First-principles data

| Crystal | System | Theory | Remark | Optical effective mass of the electrons [m_e] | Unscreened plasma energy [eV] |
|---|---|---|---|---|---|
| Sb-doped 4H-SiC (P6₃mc, 1.0×10²¹ cm⁻³, 2.08% of C sites substituted) | periodic supercell, dopant charge state q = 0, h site next to 4 Si, undoped r2SCAN cell parameters, site point group 3m, SOC not included | r2SCAN meta-GGA | the same calculation in HSE06 missed its lab check; another form is close in energy, and other methods may prefer it | 0.435 | 1.79 |
| 2H-MoS2 (P63/mmc) doped on the Mo site to Re/(Re + Mo) = 12.5% (2.3×10²¹ cm⁻³) | bulk layered material, ordered neutral dopants, lattice constants fixed at pristine r2SCAN+rVV10 values, SOC neglected | TASK on r²SCAN+rVV10 geometries | the same calculation in HSE06 missed its lab check; the sampled k-points may miss some valleys | 0.780 | 2.02 |
| tetragonal SnO2 (P42/mnm) with 4.17% of the Sn atoms replaced by As (1.1×10²¹ cm⁻³) | neutral dopants in a periodic supercell, undoped r2SCAN lattice parameters, without SOC | r2SCAN meta-GGA | the same calculation in HSE06 missed its lab check; the mass is rough, as the band is strongly mixed | 0.433 | 1.91 |
| SiGe (F-43m) with Bi on 3.12% of the Si sites (7.3×10²⁰ cm⁻³) | ordered alloy, periodic array of neutral dopants, at the undoped r2SCAN lattice, no spin-orbit coupling | LAK on r²SCAN geometries | the same calculation in HSE06 missed its lab check; the band is ill-defined at some k-points; the mass is rough, as the band is strongly mixed | 0.404 | 1.58 |
| Ge (Fd-3m) with P on 1.85% of the Ge sites (8.1×10²⁰ cm⁻³) | periodic array of neutral dopants, at the undoped r2SCAN lattice, no spin-orbit coupling, conduction band edge taken at L | TASK on r²SCAN geometries | the same calculation in HSE06 missed its lab check; the band is ill-defined at some k-points; the sampled k-points may miss some valleys | 0.178 | 2.51 |
| β-Ga2O3 (C2/m) with I on 2.78% of the O sites (1.6×10²¹ cm⁻³) | periodic array of neutral dopants, site beside 3 Ga (1 of them tetrahedral), at the undoped r2SCAN lattice, no spin-orbit coupling | HSE06 on r²SCAN geometries | this method missed its lab check; forms that distort the whole host were lower | 0.447 | 2.21 |
| ZnO (P63mc) with Mo on 2.78% of the Zn sites (1.2×10²¹ cm⁻³) | periodic array of neutral dopants, at the undoped r2SCAN lattice, site symmetry 3m, no spin-orbit coupling | LAK on r²SCAN geometries | the same calculation in HSE06 missed its lab check | 0.606 | 2.31 |
| 3C-SiC (F-43m) with Sb on 6.25% of the C sites (3.0×10²¹ cm⁻³) | periodic array of neutral dopants, at the undoped r2SCAN lattice, no spin-orbit coupling | r2SCAN meta-GGA | the same calculation in HSE06 missed its lab check | 0.403 | 3.22 |
| ZnO (P63mc) with In on 6.25% of the Zn sites (2.6×10²¹ cm⁻³) | periodic array of neutral dopants, at the undoped r2SCAN lattice, no spin-orbit coupling | r2SCAN meta-GGA | the same calculation in HSE06 missed its lab check | 0.608 | 2.45 |
| InGaZnO4 (R3m) with Nb on 25% of the Zn sites (3.1×10²¹ cm⁻³) | crystal with Ga and Zn in separate layers, periodic array of neutral dopants, at the undoped r2SCAN lattice, no spin-orbit coupling | LAK on r²SCAN geometries | the same calculation in HSE06 missed its lab check | 0.650 | 2.55 |